At the SevenNet-l3i5 (machine-learned potential) level, ordered PbHf0.5Ti0.5O3 (P4/mmm) shows a formation energy of -2.41 eV per atom. According to GGA-PBEsol, the VAuZn2 (110) surface (P4/mmm) (film thickness 7.7 Å) has a work function of 4.56 eV. According to GGA-PBE, Si-site Al (Al_Si) in YTiSi (P4/nmm) (with 25% aluminum) has a density of states within about 0.4 eV of the Fermi level of 1.153 states/eV per atom. At the revTPSS level, an atomically thin sheet of P shows an electron affinity of 4.27 eV.